amorphous SiO2 with a surface OH density of 4.1 nm⁻², etch step (*O)3SiF + H2S(g) → (*O)2SiF(SH) + *OH (H2S breaking the Si-O back bond), Si site with initial bond lengths Si-F 1.58 Å and Si-O 1.60, 1.61, 1.63 Å, breaking the 1.63 Å bond, 1.45 nm² cell | r2SCAN+rVV10 (remark: one patch of a glass that a learned potential made; one site of one small amorphous model; the reference surface relaxed to a lower form; the surface is metastable, as it has a lower form) | d(Si–S) of the new bond in the product 2.12 angstrom | d(O–H) of the new bond in the product 0.98 angstrom